Simulation summary

[PET-OMAD-S (machine-learned potential)] Cl6 In1 K4 Tl1 (C2/m, monoclinic), biaxially strained by +1% in the (010) plane: mean atomic volume = 31.1 Å^3/atom
[MACE-MPA-0 (machine-learned potential)] Ta3Ni4 (I4/mmm): mean atomic volume = 14.0 Å^3/atom
[GGA-PBEsol] Cr3 Rh4 (I4/mmm, tetragonal): mean atomic volume = 12.6 Å^3/atom
[GFN1-xTB (tight binding)] C1 Ge5 Nb1 Si5 (P3m1, trigonal) (remark: doubtful: it relaxed to a cell whose proportions differ from the given one's by over 8%): mean atomic volume = 20.4 Å^3/atom
[r²SCAN] Ta3Co4Ge2Si2 (Immm): mean atomic volume = 13.2 Å^3/atom
[rev-vdW-DF2] TaPt4Se10 (C2/m): mean atomic volume = 21.7 Å^3/atom
[GGA-PBEsol] In3 Mn1 Ni2 (P4/mmm, tetragonal): mean atomic volume = 15.5 Å^3/atom
[PET-MAD-S 1.6 (machine-learned potential)] In1 Mg1 Zr1 (P4/nmm, tetragonal): mean atomic volume = 22.6 Å^3/atom